La5Ni2Si (space group I4/mcm); r²SCAN; formation energy -0.35 eV per atom
Rb2CoMnBr6 (space group P-1); HSE06; calculated band gap 3.32 eV
NaLiSn2S4 (space group Fmm2); r²SCAN; formation energy -0.81 eV per atom
ScPd6Ga (space group Cmmm); r²SCAN; field gradient Vzz (Sc) -1.22 ×10²¹ V/m²; field gradient's asymmetry (Sc) 0.78; quadrupole coupling size (Sc) 6.50 MHz; highest NQR line (Sc) 1.30 MHz; field gradient Vzz (Ga) 2.17 ×10²¹ V/m²; field gradient's asymmetry (Ga) 0.95